Computed values

ErGdO2Br2 (P4mm) by r2SCAN+rVV10 shifted to the HSE06 gap (remark: 4f levels left out) -> onset of direct absorption at 1 per μm 5.63 eV, theoretical onset above band gap 0.13 eV, onset of direct absorption at 10 per μm 6.00 eV, direct absorption at 589 nm 0.00 per μm, efficiency of an ideal solar cell 0.5 μm thick by direct absorption 0.0 %
TlK2Cs3Br6 (C2/m) by r2SCAN+rVV10 shifted to the HSE06 gap -> onset of direct absorption at 1 per μm 4.72 eV, theoretical onset above band gap 0.09 eV, onset of direct absorption at 10 per μm 5.34 eV, direct absorption at 589 nm 0.00 per μm, efficiency of an ideal solar cell 0.5 μm thick by direct absorption 0.0 %
OsCs2O3 (P6_3/mmc) by r2SCAN+rVV10 shifted to the HSE06 gap -> onset of direct absorption at 1 per μm 3.20 eV, theoretical onset above band gap 0.00 eV, onset of direct absorption at 10 per μm 3.22 eV, direct absorption at 589 nm 0.00 per μm, efficiency of an ideal solar cell 0.5 μm thick by direct absorption 0.8 %
Li2SiSeS2 (Cmc2_1) by r2SCAN shifted to the HSE06 gap -> onset of direct absorption at 1 per μm 4.18 eV, theoretical onset above band gap 0.22 eV, onset of direct absorption at 10 per μm 4.69 eV, direct absorption at 589 nm 0.00 per μm, efficiency of an ideal solar cell 0.5 μm thick by direct absorption 0.0 %